DFT results

r2SCAN+rVV10 predicts that the reaction 1/2 F2(g) → F(surface) on initially unpassivated, dimerized silicon (100) in the buckled p(2×2) structure, after adsorbing 6.8 fluorine atoms per nm² (cell area 1.18 nm²) (remark: this method missed its lab check on metals) has a mean reaction energy (from zero up to this coverage) of -4.87 eV and a mean reaction energy (from 5.1 per nm² up to this coverage) of -4.88 eV.